Simulation summary

PdSe₂ [No. 14], arsenic incorporated on the selenium sublattice (As_{Se}), in the growth that favours it most
functional: r2SCAN+rVV10 with HSE06 band edges
remark: further charges may be stable
formation energy with the Fermi level at midgap: 0.73 eV

ordered Cd₀.₅Zn₀.₅Se [No. 115], vacant cadmium site (Va_{Cd}), in the growth that favours it most
functional: r2SCAN+rVV10 with HSE06 band edges
remark: further charges may be stable
formation energy with the Fermi level at midgap: 1.44 eV

PdSe [No. 135], iodine incorporated on the selenium sublattice (I_{Se}), site 16i at 0.11 0.82 0.22, in the growth that favours it most
functional: r2SCAN with HSE06 band edges
remark: further charges may be stable
formation energy with the Fermi level at midgap: 1.04 eV

Sb4Se3S3 [Pmc21], N on S's site, site 2b at 0.5 0.45 0.27, in the growth that favours it most
functional: r2SCAN+rVV10 with HSE06 band edges
formation energy with the Fermi level at midgap: 2.30 eV